DFT-HSE06 run on wurtzite ZnO in P6_3mc, No. 186, point defect Mg_i, charge state +2 (remark: rough, as an atom is too loosely held to be harmonic) finished: on-site spring constant k_min of magnesium in the most compliant direction = 10.0 eV/Å², on-site force constant of Mg along the intermediate principal axis = 10.9 eV/Å², largest eigenvalue of the on-site force-constant matrix of Mg = 14.2 eV/Å²
DFT-r2SCAN run on zinc blende InAs in F-43m, No. 216, point defect Mg_i, charge state +2 (remark: the host's gap nearly or wholly closes in this functional) finished: direction-independent on-site spring constant k of magnesium = 5.1 eV/Å²